DFT results

- monoclinic Zn3Se2S (Cc): r2SCAN+rVV10 bulk modulus 72 GPa
- AgReO3 (Pn-3), (100) surface: r²SCAN surface energy 0.56 J/m²
- Na2Pd2Sb (Cmce): r2SCAN+rVV10 net moment 0.00 μB per atom
- TiMoAl2Si2 (Amm2): r²SCAN bulk modulus 146 GPa